DFT results

* ScInGaAlO6 [Cm]: r2SCAN+D3(BJ)-ATM (remark: doubtful: the cell and its end members may not have kept one structure) ScGa2AlO6–ScIn2AlO6 mixing energy (Cm endmembers as reference) 41.82 meV/atom